Simulation summary

With r2SCAN+rVV10//rev-vdW-DF2, we obtain for CH3NCH2(ads) → CH3NCH(ads) + H(ads) on Al-terminated γ-TiAl(110) (remark: the same calculation in rev-vdW-DF2 missed its lab check; the slab's lower magnetic state isn't used) an ETS − EIS, with the adsorbed reactant as initial state of 0.41 eV and a transition-state energy relative to the gas-phase reactant of -1.24 eV.

With r2SCAN meta-GGA, we obtain for a Zn atom (bonded to 4 O; 3.31 Å from the defect) at an O vacancy holding one H (charge -1; as H on metal; the missing O was bonded to 1 In, 1 Ga and 1 Zn; nearest metals Ga at 1.4 Å, In at 1.7 Å, Zn at 2.2 Å, Zn at 3.3 Å and In at 3.5 Å) in InGaZnO4 (amorphous) (remark: such values missed their lab check; a learned potential made the glass; metals trap two of the electrons, and in HSE06 such forms are almost never as stable as charge +1) a QCC C_Q for Zn-67 of 17.1 MHz and an electric field gradient asymmetry parameter of 0.23.

With ωB97M-V//ωB97X-D3(BJ), we obtain for the gas-phase ion-pair formation e⁻ + SiMe2(SiH3) → SiMe(SiH3)⁺ + CH3⁻ + e⁻ (remark: not checked against measurements) a thermochemical reaction threshold ΔE(0 K) of 10.36 eV.

With r2SCAN+rVV10, we obtain for AlN (wurtzite), Zn content 16.7% and Ti content 16.7% of cation sites ((0001) monodomain film, in-plane biaxial strain +2%, a single quasi-random Al32Zn8Ti8N48 configuration) a clamped-ion piezoelectric constant e33 of -0.59 C m⁻², an e33^int of 2.82 C m⁻² and an unrelaxed-ion elastic constant C33 of 388 GPa.

Calculations on a Si dangling bond (backed by two Si and one Ge) with N in place of the Si near the interface of HfO2/SiO2 on Si0.75Ge0.25(001) strained to Si (depth 0.5 Å in Si0.75Ge0.25 from interface 1, upper Si0.75Ge0.25(001)/SiO2 interface) with TASK (remark: one site in one model; shallow levels aren't counted) yield an equilibrium charge state with EF = E_VBM of Si0.75Ge0.25 of 0.00 e and a charge state with the lowest formation energy for EF at the CBM of Si0.75Ge0.25 of -1 e.

Calculations on the reaction Ru(cyclo[CH2CHCHCHCHCH])(cymene)* → Ru(cymene)* + cyclo[CH2CHCHCHCHCH]* on Ru(10-15) (cymene: p-cymene) with RPBE//rev-vdW-DF2 (remark: this method puts whole depositions too far uphill) yield a surface reaction energy ΔE, each adsorbate in its own cell of -0.77 eV.

Calculations on an In atom (bonded to 5 O at 2.09 to 2.26 Å) in non-crystalline In–Ga–Zn oxide with [In]:[Ga]:[Zn] = 3:2:1 (pristine structure from quench run 2) with HSE06 on r2SCAN geometries (remark: such values missed their lab check, which had only other elements; a learned potential made the glass) yield a quadrupole coupling constant C_Q of ¹¹⁵In of -187 MHz.

Calculations on an O atom (bonded to 3 Ga at 1.89 to 1.97 Å) in amorphous In-Ga-Zn oxide (In:Ga:Zn = 1:4:1) (defect-free, quenched sample 2) with HSE06 on r2SCAN geometries (remark: such values missed their lab check; a learned potential made the glass) yield a ¹⁷O quadrupole coupling constant (C_Q) of 3.55 MHz.

Calculations on the gas-phase reaction NiCl2(NHMe2) → NiCl2 + HNMe2 with a collision-limit estimate on PBE0-D3(BJ) (remark: not checked against measurements) yield a log10 of the upper-bound first-order rate constant (s⁻¹) in the high-pressure limit at 200 °C of 2.1, a log10 of the upper-bound first-order rate constant (s⁻¹) in the high-pressure limit at 300 °C of 4.8 and a log10 of the upper-bound first-order rate constant (s⁻¹) in the high-pressure limit at 400 °C of 6.6.

With r2SCAN+rVV10, we obtain for the reaction O-H* + MoO2Cl2 → O-MoO2Cl* + HCl at a full inhibitor layer of butylphosphonic acid (bound by BuPO3H2 + OH* → PC4H10O3* + H2O; 3.4 per nm²), less one molecule per cell, on amorphous SiO2 surface bearing 4.1 OH groups per nm² (1.45 nm² periodic slab model) (remark: not checked against measurements; one patch of a glass that a learned potential made; the separated products may be too high; the slab has a lower form) a ΔE_rxn (separated reactants → separated products) of -0.21 eV.

With PBEsol ΔSCF on r2SCAN geometries, we obtain for N(Se)–P(Se) in 2H-WSe2 (2H polytype, at the measured lattice, charge 0, atom: P with 3 W at 2.40 to 2.43 Å, part of the defect) (remark: such values missed their lab check, which had only other elements) a P 2p binding energy minus that of phosphorus substituting for selenium in charge state -1 of 0.38 eV.

Calculations on Pt2Si in I4/mmm, no. 139 (off-stoichiometric, +0.2 at.% Si) with PBEsol + dilute-defect thermodynamics (remark: the same calculation in r2SCAN missed its lab check on diffusion in compounds) yield a Q_eff (Pt vacancy, ∥ c, 300 °C), formation plus migration of 2.22 eV and a c-axis effective activation energy for diffusion mediated by Pt interstitials at 300 °C, E_f + Em of 4.45 eV.